Calculated properties

With GGA-PBEsol, we obtain for orthorhombic HfSnS4 (Cmmm) (+1.5% [100] uniaxial strain) a longest center-to-vertex distance in the S coordination polyhedron of 2.639 Å and a mean ε_trans of -0.198 %.